DFT results

Q: What does HSE06 give for sulfur at the fluorine position in tetragonal BaMgBiF in P4/nmm, no. 129 (1 in every 8 substituted) (remark: doubtful)?
A: The net spin moment of the cell is 1 μB.